First-principles data

| Formula | Symmetry | Case | Functional | Result | observed |
|---|---|---|---|---|---|
| Mg2Si | Fm-3m | - | GGA-PBEsol | bulk modulus B 57 GPa | bulk modulus = 55 GPa |
| AlAsIn2P2 | I-4m2 | - | HSE06@PBE | computed direct band gap 1.630 eV | - |
| AgBiO2 | C2/m | uniaxial strain ∥ [001]: +1.2% | GGA-PBEsol | computed E_g 1.13 eV | - |
| Al4AsP2Sb | Pmm2 | - | SevenNet-l3i5 (machine-learned potential) | lowest Γ-point phonon frequency excluding acoustic modes (imaginary reported as negative) 73.63 cm^-1 | - |